Simulation summary

A neutral Sb-on-As antisite (site 1 of 2) in Y6Sb2As3Te [P-1] (36-atom cell, from the pure elements) was studied in LDA (remark: doubtful: it includes the strain energy of another functional's geometry), where its defect formation enthalpy ΔH_f equals 0.68 eV.

Within PBEsol+D3(BJ), Cd substituting for In in a sheet of In2Si2P3Br3 (16.7% Cd) (remark: doubtful) is found to have an electron work function of 5.79 eV.